Calculated properties

hybrid DFT (HSE06) predicts that F on S's site in Li3BS3 (Pnma) (site 4c at 0.3 0.25 0.16) has a (1+/1−) charge transition level above the VBM of 3.22 eV and a (1+/1−) charge transition level below the CBM of 0.92 eV.